First-principles data

formula, symmetry, case, theory, result, measured
SnGe6Si, No. 156, at 1.5 GPa, N12, calculated band gap E_g 0.0 eV, -
diamond-cubic Ge, No. 227, -, PET-OMAD-S (machine-learned potential), empirically predicted hardness H_V 5.956 GPa; polycrystalline longitudinal elastic wave velocity v_l 4.681 km/s; S-wave velocity of the polycrystalline material 2.731 km/s; Debye temperature derived from elastic moduli 318.0 K, "Knoop hardness 800 kgf/mm² (diamond, 298 K), longitudinal speed of sound 5400 m/s, transverse speed of sound 3.18 km/s (298 K, quasi-isotropic), Debye temperature 370 K (diamond structure, approximate value)"